Computed values

formula & case & theory & remark & +1/0 CTL referenced to the VBM of amorphous ZrO$_2$ [eV] \\
\hline
O vacancy near the amorphous ZrO$_2$/amorphous Al$_2$O$_3$ interface & at a depth of 5.6 Å in amorphous ZrO$_2$ from interface 2, 3-fold coordinated by Zr & r2SCAN & one site in one model; a nearby site is lower; a lower state of another sort isn't counted; the same calculation in HSE06 missed its lab check & 3.02 \\